* wurtzite CoO(0001) with 5.7 bridging OH per nm² (a model of cobalt's native oxide) versus amorphous SiO2 with 4.1 OH per nm², initial uptake of tetrakis(dimethylamido)molybdenum with no inhibitor, precursor gas at 10 Pa: transition-state theory on rev-vdW-DF2//r2SCAN+rVV10 (no better than guessing on published processes) (remark: this method missed its lab check on sticking probabilities; first steps on ideal surfaces, not a film's selectivity; one patch of a glass that a learned potential made; the slab has a lower form; this approach missed its lab check on selectivity; this method nearly closes the oxide's gap; uptake on SiO2 may be too high) log10(rate on oxidised Co / rate on SiO$_{2}$) at 150 °C 0.0, log10(rate on oxidised Co / rate on SiO$_{2}$) at 250 °C 0.0, log10(rate on oxidised Co / rate on SiO$_{2}$) at 350 °C -0.3